Simulation summary

Crystal; System; Functional; Remark; Solution energy (taking up wurtzite GaN and giving off wurtzite AlN) [eV per Ga]
free-standing wz-AlN(0001) (bulk space group P6_3mc, thickness of 7 cation layers); 2×2 surface cell, positive face with 3 OH⁻ added, negative face with 3 H⁺ added, 1 Ga replacing Al per 33 Å² cell, located in the negative face's outermost cation layer; PBEsol on r2SCAN+rVV10 geometries; not checked against measurements; -0.050